Simulation summary

* Ga2NiHo (space group Cmcm, #63): r²SCAN avg. Bader vol. (Ho) 16.1 Å³, avg. Bader vol. (Ni) 15.7 Å³, avg. Bader vol. (Ga) 17.7 Å³
* ordered Ba0.5Sr0.5Ni2Si (space group P-6m2, #187): r²SCAN avg. Bader vol. (Ba) 27.7 Å³, avg. Bader vol. (Sr) 20.0 Å³, avg. Bader vol. (Ni) 16.4 Å³, avg. Bader vol. (Si) 19.3 Å³
* aluminum tantalate (space group Pnc2, #30): r²SCAN avg. Bader vol. (Al) 3.3 Å³, avg. Bader vol. (Ta) 8.9 Å³, avg. Bader vol. (O) 12.1 Å³
* ordered Rb0.5K0.5CoBr3 (space group C2/c, #15): r2SCAN+U+rVV10 avg. Bader vol. (Rb) 29.5 Å³, avg. Bader vol. (K) 20.8 Å³, avg. Bader vol. (Co) 14.4 Å³, avg. Bader vol. (Br) 42.3 Å³
* CuPt3Co2 (space group P4/mmm, #123): r²SCAN avg. Bader vol. (Co) 9.9 Å³, avg. Bader vol. (Pt) 16.8 Å³, avg. Bader vol. (Cu) 10.3 Å³
* Ca3VPd12 (space group P4/mmm): r²SCAN avg. Bader vol. (Ca) 11.3 Å³, avg. Bader vol. (V) 10.2 Å³, avg. Bader vol. (Pd) 18.2 Å³
* rock-salt cadmium sulfide (space group Fm-3m, #225): r²SCAN avg. Bader vol. (Cd) 16.4 Å³, avg. Bader vol. (S) 24.1 Å³
* Sc5PdAl4 (space group P4/mmm): r²SCAN avg. Bader vol. (Sc) 12.2 Å³, avg. Bader vol. (Pd) 26.0 Å³, avg. Bader vol. (Al) 25.6 Å³
* SrGe2O5 (space group C2/c, #15): r²SCAN avg. Bader vol. (Sr) 15.6 Å³, avg. Bader vol. (Ge) 7.0 Å³, avg. Bader vol. (O) 13.3 Å³
* Nd2Zn3Ge6 (space group Cmcm): r²SCAN avg. Bader vol. (Nd) 20.2 Å³, avg. Bader vol. (Zn) 15.2 Å³, avg. Bader vol. (Ge) 21.8 Å³
* L21 CrRu2Ge: r²SCAN avg. Bader vol. (Ru) 15.7 Å³, avg. Bader vol. (Cr) 9.3 Å³, avg. Bader vol. (Ge) 12.3 Å³
* AgLaBaS3 (space group C2/m, #12): r2SCAN+rVV10 avg. Bader vol. (Ag) 22.1 Å³, avg. Bader vol. (Ba) 26.4 Å³, avg. Bader vol. (La) 20.7 Å³, avg. Bader vol. (S) 29.5 Å³
* In2Sr3GeSi (space group Imm2, #44): r²SCAN avg. Bader vol. (Sr) 22.1 Å³, avg. Bader vol. (In) 32.8 Å³, avg. Bader vol. (Ge) 40.7 Å³, avg. Bader vol. (Si) 40.2 Å³
* skutterudite Os4ThP12: r²SCAN avg. Bader vol. (Th) 19.7 Å³, avg. Bader vol. (Os) 16.2 Å³, avg. Bader vol. (P) 15.1 Å³
* Cs5OBrCl2 (space group Immm, #71): r2SCAN+rVV10 avg. Bader vol. (Cs) 38.3 Å³, avg. Bader vol. (O) 17.8 Å³, avg. Bader vol. (Br) 50.9 Å³, avg. Bader vol. (Cl) 39.3 Å³
* Ta2RhGa3 (space group P63/mmc): r²SCAN avg. Bader vol. (Ta) 16.3 Å³, avg. Bader vol. (Rh) 17.8 Å³, avg. Bader vol. (Ga) 13.3 Å³